Calculations on a Cr atom occupying a Ge lattice site (Cr_{Ge}) in argutite (germanium(IV) oxide) (charge -1, spin 3/2, about D2h symmetry, nucleus: Ge with 6 O at 1.84 to 1.92 Å, 3.43 Å from the atom with the most spin, mean of 4 alike) with r2SCAN on HSE06 geometries (remark: the isotropic part lacks core polarization) yield an isotropic ⁷³Ge hyperfine constant of -1.58 MHz and a ⁷³Ge axial hyperfine parameter b (defined by A∥ = a + 2b) of -0.10 MHz.
Calculations on Cu(CH3N(CH2)CH2CH(CH3)O)* -> Cu* + CH3N(CH2)CH2CH(CH3)O* on θ-CuAl2(101), Al/Cu terminated with rev-vdW-DF2 (remark: this method puts whole depositions too far uphill; the surface itself rearranges) yield a ΔE_rxn (species adsorbed separately) of 0.08 eV.
Calculations on interface diffusion of Ru along the Rh(111)‖3C-SiC(111) coincidence interface (Si-terminated 3C-SiC) (lattices matched 4:3 by surface cells, in-plane rotation 30°, SiC lattice strained to fit by 0.7% and 0.7%) with PBEsol (remark: the same calculation in r2SCAN missed its lab check; an idealized interface; not relaxed in its magnetic state) yield a solute segregation energy from the preferred site in bulk rhodium (negative for binding) of 0.01 eV.
With HSE06 on r2SCAN geometries, we obtain for an O atom (bonded to 4 In; 3.46 Å from the defect) at an O vacancy holding one H (charge -1; as H on metal; the missing O was bonded to 4 In; nearest metals In at 1.7 Å, In at 2.3 Å, In at 2.4 Å, In at 2.7 Å and In at 3.2 Å) in non-crystalline In-Ga oxide of metal composition In:Ga = 3:1 (remark: such values missed their lab check; a learned potential made the glass; it may ionize in a larger cell; metals trap two of the electrons, and in HSE06 such forms are almost never as stable as charge +1; the sign means little, as η is near 1) a ¹⁷O C_Q of 2.25 MHz.
Calculations on an O atom (bonded to 1 In and 2 Zn; 3.97 Å from the defect) at interstitial H (charge +1; as a hydroxyl; nearest metals In at 2.6 Å, In at 2.6 Å, In at 2.7 Å, Zn at 2.8 Å and Zn at 2.9 Å) in non-crystalline In-Zn oxide of metal composition In:Zn = 2:1 with r2SCAN (remark: not checked against measurements; a learned potential made the glass; without the cell's charged background, about 0.2 eV higher per unit of positive charge; with the core hole its sign may differ) yield a ΔEB(O 1s, initial state) with respect to the pristine-film O average of -0.07 eV and an O 1s binding energy shift in the initial-state approximation, relative to the same atom without the defect of 0.11 eV.
Calculations on the gas-phase dissociation NiMe2(tmeda) → NiMe(tmeda) + CH3 (tmeda: tetramethylethylenediamine) with r2SCAN-D4//ωB97X-D3(BJ) (remark: not checked against measurements) yield a BDE(0 K) of 2.10 eV.
With r2SCAN on r2SCAN+rVV10 geometries, we obtain for a C atom (bonded to H and 2 C; one of 2 alike) of intact adsorbed MgCp2 on Ge(100)-p(2×2) (clean, buckled dimers) (θ = 0.78 nm⁻²) (remark: partly dissociated, with a bond stretched by over 18%; less sure, as electrons probably drifted into a level that the hole pulls down) a final-state partial charge on C from Bader analysis, including the charge of the core hole of -1.23 e and a change in adsorbate Bader electron population from the ground state to the core-hole state (overestimates electron transfer) of 0.34.
Calculations on a bilayer of α-In2Se3-type In2Te3 (fourfold side down) in AbBcA BaAcB stacking (sites lettered from the bottom, anions in capitals) with rev-vdW-DF2 with spin-orbit coupling (remark: not checked against measurements; rough, as the gap is nearly or fully closed; a layer's own planes slip at some shifts, so it may keep its form only by symmetry) yield a VBM at Γ relative to the vacuum level above of -5.487 eV, a contribution of layer 1 from the bottom to the valence band maximum of 72 %, a contribution of layer 2 from the bottom to the valence band maximum of 28 %, an E_CBM(Γ) − E_vac (top side) of -5.471 eV, a layer-projected weight of the conduction band minimum (CBM) on layer 1 from the bottom of 0.00 % and a layer-projected weight of the conduction band minimum (CBM) on layer 2 from the bottom of 100 %.
With r2SCAN-D4/SMD//B3LYP-D4, we obtain for the aqueous cleavage of the Ge-H bond of GeH2(GeH3)-H (a cluster model of germanium) by F⁻ with NH4⁺ (3 extra explicit H2O, [preassociated etchant] = 1 M, direct route, no adduct) (remark: this method missed its lab check; the change with temperature is unreliable; ωB97M-V's barriers for Ge and SiGe are far above those from measured etch rates) a log10(k_Eyring/s⁻¹) per bond at 80 °C with 1 mol/L pre-associated etchant of -8.0.
With r2SCAN+rVV10, we obtain for a Ga atom (in C2H6Ga; bonded to 2 C, and to 3 Pt of the surface) of the adsorbed product of the step GaMe3 → GaMe2* + Me* on clean (111) surface of platinum (θ = 0.94 nm⁻²) (remark: the program warned about the relaxation's electronic state; the product may have lower forms) a distance from Ga to its nearest bonded C neighbour of 1.98 Å, a d_max(Ga–C) of 1.99 Å, a shortest Ga–Pt bond length to the surface of 2.55 Å, a longest Ga–Pt(surf) bond length of 2.72 Å and a vertical position with respect to the top non-H surface atom prior to adsorption of 2.1 Å.
Calculations on the band of the Zr-O stretch of OH bonded to Zr (mixed with the motion of the slab's own bonds; one mode per cell) at the reacting site after the step Zr-O-H* + HfCl4 → Zr-O-HfCl3* + HCl (earlier: ZrCl4 binds at O-H and loses Cl as HCl, then H2O replaces the grafted group's Cl with OH, releasing HCl (three times)) on hydroxylated (101) face of α-cristobalite SiO2 with 4.9 OH nm⁻² present as single silanols (cell covering 1.6 square nanometres) with rev-vdW-DF2 (remark: such values missed their lab check in r2SCAN+rVV10; the product may have lower forms; less sure, as it couples to atoms that were held) yield a harmonic vibrational frequency of 630 1/cm.
With r2SCAN, we obtain for Cd on Si's site at the 90° Shockley partial in elemental silicon (space group Fd-3m) (Burgers vector 1/6⟨112⟩, line along ⟨110⟩, glide plane (111), core structure: glide set, with the double-period reconstruction, one defect per 15.4 Å of line) (remark: this method missed its lab check) a defect–dislocation binding energy at midgap EF, q = 0 at the core and q = -1 in the bulk, positive for attraction of 1.06 eV, an Eb to the dislocation (q = 0, Eb > 0 attractive) of 1.15 eV, an Eb to the dislocation (q = -1, Eb > 0 attractive) of 0.94 eV and an Eb to the dislocation (q = -2, Eb > 0 attractive) of 0.94 eV.
With optB86b-vdW on r2SCAN geometries, we obtain for Pd diffusing by the vacancy mechanism in tungsten monocarbide (space group P-6m2) (substituting for W, as a complex with a vacant W site) (remark: not checked against measurements; activation energies built on it missed their lab check) a migration energy in the (001) plane of 3.91 eV, an upper bound on the migration barrier for three-dimensional diffusion of 4.43 eV and a peak energy of the highest impurity–vacancy exchange step, measured from the most strongly bound impurity–vacancy pair of 3.18 eV.
With r2SCAN ΔSCF on r2SCAN+rVV10 geometries, we obtain for a Ti atom (bonded to 4 Br, and to 4 Rh of the surface) of intact adsorbed TiBr4 on clean (111) surface of rhodium (θ = 1.01 nm⁻²) (remark: not checked against measurements; partly dissociated, with a bond stretched by over 18%; less sure for a transition metal in a compound) a shift in Ti 2p3/2 core ionisation energy (binding energy plus adsorbate-free surface work function) relative to titanium attached to 4 Br in TiBr4 gas of -4.31 eV, an initial-state Ti 2p3/2 binding energy shift (vs. Ti bound to 4 Br in gaseous TiBr4, work function of the adsorbate-free surface added) of -1.20 eV and a final-state (FS) term of the Ti 2p3/2 CLS (ref. Ti bound to 4 Br in TiBr4 gas, adsorbate-free surface WF added) of -3.11 eV.
Calculations on Mo at an Cu site in a-Cu50Ta50 (site-averaged) with r2SCAN (remark: not checked against measurements; a learned potential made the glass; only 1 site gave a value; sites were chosen for an easy hop of the host's atom) yield a binding energy to a neighboring Cu vacancy (positive = attractive) of -0.13 eV.
With HSE06, we obtain for a Ni atom occupying a Si lattice site (Ni_{Si}) in zincblende Si0.5Ge0.5 (ordered alloy, ground-state structure in each charge state) (remark: the same atoms are lower as another defect; the spin is unsure; not checked against measurements) a defect relaxation volume for q = 0 of -3.8 Å3, a lower bound over defect orientations of the formation energy change per unit tensile biaxial strain in the (001) plane, defect charge 0 of -48 meV/%, a (dE_f/dε_∥)_max over orientations, (001) biaxial strain, tension positive, q = 0 of 63 meV/%, a dE_f/dε for uniaxial stress ∥ [110] (ε > 0 in tension, q = 0, min. over orientations) of -23 meV/% and a highest slope of formation energy vs. tensile strain among defect orientations, uniaxial stress along [110], charge 0 of 30 meV/%.